Task: estimate the r2SCAN+rVV10 result for an F atom (bonded to Zn of the surface) of intact adsorbed ClF3 on (0001) face of wurtzite-structure ZnO after hydroxylation, carrying 5.6 OH bridges per nm² (adsorbate coverage of 0.92 per nm²) (remark: the slab has an unscreened polarization field; partly dissociated, with a bond stretched by over 18%; at best metastable, as a reacted form is lower; a bond of the surface opens).
Answer: d(F–Zn_surf) 2.05 Å and vertical offset Δz from the highest non-H atom of the pre-adsorption surface 0.5 Å